compound	symmetry	system	theory	remark	static dielectric constant	expt.
sodium azide (NaN3)	R-3m, No. 166	-	PBEsol	-	4.9	static permittivity 6.4
AlGaInN3	P3m1, No. 156	-	PBEsol	doubtful	11.4	-
AlPSe4	I-4, No. 82	-	PBEsol	-	10.0	-
antifluorite dirubidium sulfide	Fm-3m, No. 225	at 8 GPa	LDA	-	5.1	-
Ba4Se3S	Pm-3m, No. 221	-	PBEsol	-	14.7	-
Be3HgS4	P-43m	-	PBEsol	-	9.8	-
HgBeS2	P3m1, No. 156	-	PBEsol	doubtful	13.2	-
Sr3CaS4	Pm-3m	-	PBEsol	-	12.9	-